DFT results

| Formula | Space group | Theory | net magnetization [Bohr magnetons per atom] |
|---|---|---|---|
| MoN3Y2 | Cmcm | r2SCAN meta-GGA | 0.0 |
| Fe14O21·2H2O | C2 | r2SCAN+U+rVV10 | 0.0 |
| Cs2F3Mo3NaO9 | R3 | r2SCAN+rVV10 | 0.0 |
| S5SbScSn | P-1 | r2SCAN+rVV10 | 0.0 |
| Co3RhSi2 | Pmn21 | r2SCAN meta-GGA | 0.5 |
| O6RbU2 | P4mm | r2SCAN meta-GGA | 0.0 |
| Mo2NiB2 | P4/mbm | r2SCAN meta-GGA | 0.0 |
| Zn2Sn2As3P | P1 | r2SCAN+rVV10 | 0.0 |
| Ag4Se | P-3m1 | r2SCAN+rVV10 | 0.0 |
| O5SnSr4 | P4/nmm | r2SCAN meta-GGA | 0.0 |
| Si3V2Zn | C2 | r2SCAN meta-GGA | 0.0 |
| Cr6Ge5SnTi6 | P21/m | r2SCAN meta-GGA | 0.0 |
| CuLi2O4V | Imma | r2SCAN+U | 0.1 |
| Li6Mn2N2OS | Pc | r2SCAN meta-GGA | 0.0 |
| As4Ba2MoSn | Cm | r2SCAN meta-GGA | 0.0 |
| Al2O5Sr2 | C2/c | r2SCAN meta-GGA | 0.0 |